gas-phase reaction Ru(cyclo[CHCHCHCHN])(EtCp) + Si(NH2)4 → Ru(cyclo[CHCHCHCHN])(NH2) + Si(NH2)3(cyclo[C(CH2CH3)CHCHCHCH]), second reactant: a molecular model of an amino group; surface modeled: silicon nitride; ωB97M-V//ωB97X-D3(BJ) (remark: not checked against measurements); transition-state enthalpy at 298 K (relative to the separated reactants, singlet path, step 2 of 2): 230.5 kJ/mol
gas-phase ligand exchange Nb((CH3)3CN)(N(CH3)2)3 + SiH2I2 → Nb((CH3)3CN)(N(CH3)2)2I + SiH2IN(CH3)2; ωB97M-V//ωB97X-D3(BJ) (remark: not checked against measurements); transition-state enthalpy at 298 K (relative to the separated reactants, singlet path, step 2 of 2): -41.7 kJ/mol
gas-phase reaction Mo(CO)5 + SiH(OSiH3)3 → MoH(Si(OSiH3)3)(CO)5, second reactant: a molecular model of a hydride; surface modeled: silica; PW6B95-D3(BJ)//ωB97X-D3(BJ) (remark: not checked against measurements; the saddle lies below the product; a lower saddle may exist; part of the path wasn't followed, so the barrier may be higher); transition-state enthalpy at 298 K (relative to the separated reactants, singlet path): -79.1 kJ/mol
the gas-phase ligand exchange Hf(N(CH3)2)4 + BCl3 → Hf(N(CH3)2)3Cl + BCl2N(CH3)2; PW6B95-D3(BJ)//ωB97X-D3(BJ) (remark: not checked against measurements); transition-state enthalpy at 298 K (relative to the separated reactants, singlet path, step 2 of 2): -157.6 kJ/mol
gas-phase ligand exchange between MoO2F2 and TiCl4 to form MoO2ClF and TiCl3F; ωB97M-V//ωB97X-D3(BJ) (remark: not checked against measurements; DFT didn't confirm the whole path; a lower saddle may exist); transition-state enthalpy at 298 K (relative to the separated reactants, singlet path, step 2 of 2): -17.8 kJ/mol
the gas-phase protolysis RuHF4 + H2 → RuH2F3 + HF; r²SCAN-D4//ωB97X-D3(BJ) (remark: the same calculation in ωB97M-V missed its lab check on activation energies; a lower saddle may exist; one step's saddle wasn't found in DFT); transition-state enthalpy at 298 K (relative to the separated reactants, quartet path, step 1 of 2): 143.5 kJ/mol
gas-phase addition reaction Ir[MeC(NMe)2](CO) + CH4 → IrH[MeC(NMe)2](CH3)(CO), Me-amd: N,N'-dimethylacetamidinate; PW6B95-D3(BJ)//ωB97X-D3(BJ) (remark: the same calculation in ωB97M-V missed its lab check on activation energies); transition-state enthalpy at 298 K (relative to the separated reactants, singlet path, step 2 of 2): -59.2 kJ/mol
gas-phase ligand exchange between ScBr3 and SiF4 to form ScBr2F and SiBrF3; ωB97M-V//ωB97X-D3(BJ) (remark: not checked against measurements; the saddle lies below the separated products; part of the path wasn't followed, so the barrier may be higher); transition-state enthalpy at 298 K (relative to the separated reactants, singlet path): 6.1 kJ/mol
the gas-phase ligand exchange TaH(CH3)2Cl2 + AlH3 → TaH2(CH3)Cl2 + AlH2(CH3); r²SCAN-D4//ωB97X-D3(BJ) (remark: not checked against measurements); transition-state enthalpy at 298 K (relative to the separated reactants, singlet path, step 2 of 2): -44.0 kJ/mol
gas-phase ligand exchange between MoH(O)2Cl and AlH3 to form MoH2(O)2 and AlH2Cl; r²SCAN-D4//ωB97X-D3(BJ) (remark: not checked against measurements; one step's saddle wasn't found in DFT); transition-state enthalpy at 298 K (relative to the separated reactants, singlet path, step 1 of 2): -93.7 kJ/mol
gas-phase ligand exchange between TiBr4 and TiCl4 to form TiBr3Cl and TiBrCl3; r²SCAN-D4//ωB97X-D3(BJ) (remark: not checked against measurements); transition-state enthalpy at 298 K (relative to the separated reactants, singlet path, step 2 of 2): 18.3 kJ/mol
gas-phase ligand-exchange reaction Rh(hfac)(CO)2 + AlH(CH3)2 → RhH(CO)2 + Al(hfac)(CH3)2, hfac: hexafluoroacetylacetonate; r²SCAN-D4//ωB97X-D3(BJ) (remark: not checked against measurements); transition-state enthalpy at 298 K (relative to the separated reactants, singlet path, step 1 of 2): -30.7 kJ/mol
the gas-phase ligand exchange TaF5 + BBr3 → TaBrF4 + BBr2F; r²SCAN-D4//ωB97X-D3(BJ) (remark: not checked against measurements; part of the path wasn't followed, so the barrier may be higher); transition-state enthalpy at 298 K (relative to the separated reactants, singlet path): -7.0 kJ/mol
the gas-phase ligand exchange Ti(CH3)2Cp2 + AlCl3 → Ti(CH3)2CpCl + AlCpCl2; r²SCAN-D4//ωB97X-D3(BJ) (remark: not checked against measurements; a lower saddle may exist); transition-state enthalpy at 298 K (relative to the separated reactants, singlet path, step 2 of 2): 15.4 kJ/mol
the gas-phase ligand exchange IrCl(CO)3 + SiH2Cl2 → IrH(CO)3 + SiHCl3; CCSD(T)//ωB97X-D3(BJ) (remark: not checked against measurements; its basis overbinds saddles with such heavy atoms, so the barrier is probably too low); transition-state enthalpy at 298 K (relative to the separated reactants, singlet path, step 2 of 2): 34.3 kJ/mol
gas-phase ligand exchange between YCl3 and SiH2Cl2 to form YHCl2 and SiHCl3; CCSD(T)//ωB97X-D3(BJ) (remark: not checked against measurements; its basis overbinds saddles with such heavy atoms, so the barrier is probably too low); transition-state enthalpy at 298 K (relative to the separated reactants, singlet path, step 1 of 2): 36.8 kJ/mol